Computed values

Crystal	Symmetry	Case	Functional	Remark	Result	experiment
Ga$_{2}$Al$_{2}$N$_{3}$P	P3m1	(11$\bar{2}$0) surface plane, 8.3 Å film	MACE-MPA-0 (machine-learned potential)	-	surface formation energy 0.98 J/m^2	-
corundum-type gallium(III) oxide	-	(0001) surface plane, 6.8 Å film	PW91	-	calculated direct gap E$_{g}$,dir 2.970 eV	bulk Ga2O3 (α (corundum), R-3c): smallest direct gap 5.3 eV
Au$_{3}$Zn	Pm$\bar{3}$m	(111) surface plane, 7.0 Å film	PBE	doubtful: the k-mesh, or the interpolation on it, may be too coarse	density of states within about 0.2 eV of the Fermi energy 0.334 states/eV per atom	-
lead selenide	Cmcm	2D form, 3 layers	HSE06@PBE	-	conduction band minimum below the vacuum level 3.33 eV	PbSe (Fm-3m): electron affinity 4.2 eV